DFT results

When the As_Ta defect in B-tantalum(V) oxide is calculated with hybrid DFT (HSE06) (remark: a charge may not be stable), the zero-phonon energy for electron capture at a centre of charge +1 is 3.88 eV, the relaxation energy E_rel (electron capture, initial charge +1) is 1.64 eV, the ⟨ħω⟩ (e⁻ capture, initial q = +1) is 54 meV, the lower limit of the Huang-Rhys parameter for electron capture at q = +1 is 30.3, the classical ΔE_b for nonradiative electron capture at charge +1 is 0.76 eV and the vertical emission energy for radiative electron capture by the +1 state is 2.24 eV.
When missing O atom near the interface of amorphous Al2O3 with amorphous In3GaZn2O8 (layer: amorphous Al2O3, distance from interface 2: 4.2 Å, bonded atoms: 3 Al) is calculated with TASK (remark: one site in one model; shallow levels aren't counted; a lower structure may be missing), the lowest-formation-energy charge state across the whole amorphous In3GaZn2O8 band gap is 2 e.
We ran LC-ωPBE-D3(BJ)/SMD//B3LYP-D4 on Ge–O bond cleavage in Ge(OH)3-OSi(OH)3 (a cluster model of SiGe oxide) by aqueous OH⁻ (1 M etchant, 3 more waters treated explicitly, associative channel) (remark: this method missed its lab check) and found that its complexation free energy at 25 °C (reactant complex minus separated reactants) is -19.9 kJ mol⁻¹, its ΔG‡(TS1) vs. separated reactants (Ge–O formation + H transfer, 25 °C) is -3.5 kJ mol⁻¹, its Gibbs free energy change for forming the intermediate adduct from the separated reactants at 25 °C is -28.1 kJ mol⁻¹, its ΔG‡(TS2) with respect to the separated reactants for Ge–O bond scission at 25 °C is 3.3 kJ mol⁻¹ and its Gibbs free energy change from the separated reactants to the product complex at 25 °C is -11.6 kJ mol⁻¹.
When H⁻ formation from gaseous GeH(OH)3 by electron-induced ion-pair dissociation, leaving Ge(OH)3⁺ is calculated with r2SCAN-D4//ωB97X-D3(BJ) (remark: not checked against measurements), the thermochemical threshold at 0 K is 10.45 eV.
We ran hybrid DFT (HSE06) on Fe on Ga's site in InGaZnO4 (P2/m) (with its cations ordered, in its lowest form at each charge) (remark: the supercell may bias an open shell's anisotropy; not checked against measurements) and found that its algebraically smallest eigenvalue of P_ij, the elastic dipole tensor, in the 0 charge state (positive if the crystal expands) is 1.2 eV, its median of the three elastic dipole tensor eigenvalues for the defect with charge 0 (positive when the crystal tends to expand) is 1.6 eV and its largest principal value of the elastic dipole tensor in charge state 0 (positive for lattice expansion) is 2.0 eV.
When a surface Ti atom (bonded to 8 Si, and to N of the adsorbate; 0.1 Å above the adsorbate-free surface's top heavy atom) beside intact adsorbed NMe3 on clean C54-TiSi2(001) (surface coverage 0.64 nm⁻²) is calculated with r2SCAN on r2SCAN+rVV10 geometries (remark: the thin slab distorts; the surface is metastable, as it has a lower form), the Ti Bader charge (ground state) is 1.33 e and the Q_Bader of Ti (final state, incl. core-hole charge) is 0.93 e.
When an O atom (neighbours Ga at 1.85 Å (which has 4 O), Ga at 1.86 Å (3 O), Ga at 1.95 Å (5 O); 2.91 Å from the defect) at an O vacancy holding one H (charge +1; as H on metal; the missing O was bonded to 3 Ga; nearest metals Ga at 1.7 Å, Ga at 2.5 Å, Ga at 2.6 Å, Ga at 3.6 Å and Ga at 3.6 Å) in amorphous Ga2O3 (a-Ga2O3) is calculated with r2SCAN ΔSCF (remark: not checked against measurements; a learned potential made the glass; includes a lasting rearrangement of the glass; without the cell's charged background, about 0.2 eV higher per unit of positive charge), the O 1s core-level shift (CLS) from the mean O binding energy in the pristine film is 0.31 eV.
When Ca/W co-substituted ZrO2 (monoclinic, P21/c) with cation fractions of 6.25% and 6.25%, respectively (fully relaxed, single Zr28Ca2W2O64 SQS) is calculated with DFT (LDA) (remark: not checked against measurements), the mean optical dielectric constant is 5.39.